formula & system & theory & remark & result \\
\hline
pristine Al(110) after an uptake of 4.4 Br atoms nm⁻² & recoil ejection of AlBr from the surface, recoil of 2.917 eV along the outward normal given to the entire AlBr group with the ligands it shares with neighbours, 7 Al–Al and 1 Br–Al surface bonds, Al 2.40 Å beneath the top atom, cell area 0.90 nm², 0 K, one trajectory & r2SCAN molecular dynamics & - & force pulling the AlBr fragment back toward the surface at 23.44 fs 1.32 eV/Å; force pulling the AlBr fragment back toward the surface at 50.71 fs 1.14 eV/Å; force pulling the AlBr fragment back toward the surface at 77.98 fs 0.87 eV/Å; force pulling the AlBr fragment back toward the surface at 116.94 fs 0.72 eV/Å; force pulling the AlBr fragment back toward the surface at 159.8 fs 0.48 eV/Å; force pulling the AlBr fragment back toward the surface at 210.44 fs 0.34 eV/Å \\
an extra Sb atom in amorphous Ru46W28N26 & relaxed from the largest voids, mean over sites & RPBE on r2SCAN geometries & not checked against measurements; a learned potential made the glass; an estimate, as the glass settled further at some sites & dissolution energy relative to bulk Sb 1.00 eV \\
gas-phase proton-transfer reaction SiHCl$_2$OH + H$_2$O → SiHCl(OH)$_2$ + HCl & - & transition-state theory with Eckart tunneling on PW6B95-D3(BJ)//ωB97X-D3(BJ) & the same calculation in ωB97M-V missed its lab check on rates; part of the path wasn't followed, so the barrier may be higher & log10 k$_{HPL}$ at 100 °C (k in cm³/molecule/s) -22.0; log10 k$_{HPL}$ at 200 °C (k in cm³/molecule/s) -20.3; log10 k$_{HPL}$ at 300 °C (k in cm³/molecule/s) -19.2; log10 k$_{HPL}$ at 400 °C (k in cm³/molecule/s) -18.4 \\
gas-phase dissociative electron attachment e⁻ + Zr(NHtBu)(OMe)3 → Zr(NHtBu)(OMe)2⁻ + OCH3 & - & B2GP-PLYP-D3(BJ)//ωB97X-D3(BJ) & not checked against measurements & 0 K thermochemical threshold energy 4.66 eV \\